Computed values

an ordered In0.5Ga0.5P0.5As0.5(010) slab (space group Cm, monoclinic) (4.1-Å-thick slab) was studied in GGA-PBEsol, where its calculated energy gap equals 1.62 eV.